Computed values

interstitial H near the interface of amorphous HfO2 on amorphous SiO2, 4.0 Å into the amorphous HfO2 from interface 2, bonded to 1 O at charge +1, bonded to 3 Hf at charge -1
functional: HISS
remark: one site in one model; a metastable level in HSE06; the H stays a proton, with its electrons on the stack's own atoms; not converged with the cell's size; its depth differs with its charge; the same calculation in HSE06 missed its lab check
(0/-1) charge transition level above the a-HfO$_{2}$ VBM: 3.60 eV

vacant O site near the boundary between non-crystalline HfO$_{2}$ and non-crystalline Al$_{2}$O$_{3}$, a-HfO$_{2}$ side, 1.7 Å from interface 2, local coordination 1 Al + 2 Hf
functional: HISS
remark: one site in one model; the glass itself may hold the carrier; not converged with the cell's size; the same calculation in HSE06 missed its lab check
(0/-1) charge transition level above the a-HfO$_{2}$ VBM: 5.49 eV